## α-cristobalite SiO2(101) with 4.9 single silanols per nm², band of the O-H stretch of weakly hydrogen-bonded OH bonded to Si (the higher in wavenumber of 2 such; 2 modes per cell) at the reacting site before the step O-SiMe3* + Si2Cl6 → O-Si(SiCl3)Cl2* + SiMe3Cl (earlier: SiMe3(NMe2) binds at O-H and loses NMe2 as HNMe2; SiCl3 = trichlorosilyl), 1.6 nm² cell
GGA-PBEsol results
remark: such values missed their lab check in r2SCAN+rVV10
intensity-weighted mean harmonic frequency: 3575 cm-1

## polar Pca2₁ HfO2 with cation-site Sc and anion-site H fractions of 6.25% and 3.12% respectively, unstressed, one Hf30Sc2O62H2 special quasi-random structure, single-domain, long axis labelled 1, positive 3 along the polarization relative to the fluorite parent phase
r²SCAN+rVV10 results
remark: not checked against measurements
elastic stiffness C11: 400 GPa
elastic stiffness C22: 404 GPa
elastic stiffness C33: 402 GPa
elastic stiffness C23: 132 GPa
elastic stiffness C13: 117 GPa
elastic stiffness C12: 152 GPa

## gallium mononitride, B–Ga complex (B(Ga)–Ga(i)), charge +1, Cs symmetry, local vibrational mode: the 2nd highest of 2, in a phonon gap
PBEsol at r²SCAN's lattice results
remark: its lab check passed, but had no case like this
harm. freq.: 481 cm-1

## Si DB (3 N back-bonds) with Al on the Si site, Si3N4 on polar GaN, near-interface, 1.0 Å deep in a-Si3N4 on N-face GaN (000-1), interface 2
r²SCAN results
remark: one site in one model; not checked against measurements
passivation reaction energy (negative if exothermic) exchanging atoms with fcc Al and Si (Fermi level at mid-gap of GaN): -0.71 eV

## aqueous Hf-O scission with HF2⁻ as the etching species (Hf(OH)3-OHf(OH)3 cluster for HfO2), 4 additional explicit waters, etchant concentration 1 mol/L, via initial coordination of the entering group to the metal
ωB97M-V/C-PCM//B3LYP-D4 results
remark: this method missed its lab check; the metal has fewer neighbors than in many solids, so may react far more easily than its film; the metal may hold too few waters; ωB97M-V's barriers on metals are below measured ones; forms with a further bridge, which can be much lower, were left out
Δ‡G at 25 °C (greatest increase from the reactants or any preceding local minimum): 49.4 kJ mol⁻¹
log10 of the pseudo-first-order Eyring rate constant per bond in s⁻¹ at 25 °C and 1 mol/L etchant: 4.1

## Sn-alloyed polar Pca2₁ Hf0.5Zr0.5O2 with Sn on 6.25% of cation sites, ε = 0% (biaxial), (111) film, Hf15Zr15Sn2O64 SQS supercell, uniform P reversal, oxygen moving across the cation planes via a Pbcm structure
LDA results
remark: not checked against measurements
switching barrier Eb: 152.3 meV per formula unit
E_reversed − E_initial (dopants fixed in place): 0.5 meV per formula unit
switched charge density along c divided by two (Ps): 68.0 μC/cm2

## the reaction Al(CH3)Cl2* → Al(CH3)Cl* + Cl* on Al/Ru-terminated RuAl(110)
harmonic transition-state theory on RPBE//rev-vdW-DF2 results
decadic logarithm of the forward rate coefficient in s⁻¹ at 200 °C: 10.2
decadic logarithm of the forward rate coefficient in s⁻¹ at 300 °C: 10.6
decadic logarithm of the forward rate coefficient in s⁻¹ at 400 °C: 10.9
log10(k_rev/s⁻¹) at 300 °C, per site at unit coverages: 10.3
log10 of the reaction probability per gas-surface collision at 300 °C: 0.0

## θ-Al2O3 (space group C2/m), interstitial Br, in the lowest form on its migration path
HSE06 results
remark: not checked against measurements
charge-state +1 relaxation volume, Fermi level pinned to the valence band edge: 19.0 Å^3
ΔV_rel (q = +1, EF = EC): 26.2 Å^3

## amorphous InGaZnO4, reaction In-O + H2 → In-H + H-O of one molecule with one In-O bond, at one 2.19 Å bond picked as typical, with the attacked In bonded to 6 O, and the leaving O to 4 In at angles of 108°, 112° and 139° to the bond, before the molecule comes
r²SCAN+rVV10 results
remark: a learned potential made the glass
Bader charge on In at the site of attack: 1.96 e
partial charge (Bader) on the leaving O: -1.28 e

## gas-phase reaction V(SiH3)Cl3 → VCl3 + SiH3
a collision-limit estimate on ωB97M(2)//PBE0-D3(BJ) results
remark: not checked against measurements
log10(k∞,max/s⁻¹) at 200 °C: 0.9
log10(k∞,max/s⁻¹) at 300 °C: 3.9
log10(k∞,max/s⁻¹) at 400 °C: 6.0

## Si(111), with one OH on each top Si atom, reaction O-H* + Ti(NMe2)4 → O-Ti(NMe2)3* + HNMe2 (first ligand exchange), 1.15 nm² cell
r²SCAN+rVV10 results
reaction-induced change in the cell's outward surface dipole, with any gaseous byproduct removed, relative to the surface before the step: 0.23 e Å

## Cl-doped amorphous Ga-Zn-O (one Cl_O, Ga:Zn = 5:1), O site, d(Ga–O) = 1.79, 1.88, 1.91 Å in the defect-free cell, EF = E_CBM, chemical potentials from ½Cl2 and ½O2
HSE06 (relaxed in HSE06) results
remark: a learned potential made the glass; not checked against measurements; one site in one model
ΔEf (charge +1): 3.49 eV

## B_Ge at a Ge dangling bond with two Ge and one O back-bonds near the Ge(001)/HfO2 interface, 0.3 Å into the germanium from its lower (001) interface with HfO2 (interface 2)
HSE06 results
remark: one site in one model; this method missed its lab check
one third of the trace of the 11B hyperfine tensor A, atom with the most spin, charge state -2: 185.9 MHz

## hafnon (hafnium(IV) silicate), N–N complex (N(O)–N(O)), charge +1, spin 1/2, about C1 symmetry, nucleus: O with 1 Si at 1.62 Å and 2 Hf at 2.07 to 2.40 Å, 2.62 Å from the atom with the most spin
DD-PBE0 on HSE06 geometries results
remark: a lower, rearranged state exists
¹⁷O hyperfine coupling (Axx + Ayy + Azz)/3: 1.30 MHz
uniaxial hyperfine constant b of the oxygen-17 nucleus (A∥ = a + 2b): -4.98 MHz
quadrupolar coupling constant χ of oxygen-17: -3.11 MHz
Voronoi atomic spin population ρ: 0.028 electrons

## adsorbate-free wurtzite-structure ZnO(10-10), ordered monolayer of the carboxylic acid C19H38O2 (R-COOH → RCOO* + H*, R = octadecyl, H* on a surface anion), areal density 2.98 nm⁻², 1-molecule supercell
r²SCAN+rVV10 on rev-vdW-DF2 geometries results
remark: not checked against measurements
grafting energy per molecule from the vapour onto the ungrafted surface (favourable when negative): -3.90 eV

## gaseous SnF3(OH), name: trifluoro(hydroxo)tin
binary-encounter-Bethe (BEB) theory on G0W0 levels//ωB97X-D3(BJ) results
remark: not checked against measurements
total electron-impact ionization cross section at 15 eV: 0.0931 Å²
total electron-impact ionization cross section at 20 eV: 1.38 Å²
total electron-impact ionization cross section at 30 eV: 3.99 Å²
total electron-impact ionization cross section at 50 eV: 6.73 Å²
total electron-impact ionization cross section at 70 eV: 7.83 Å²
total electron-impact ionization cross section at 100 eV: 8.27 Å²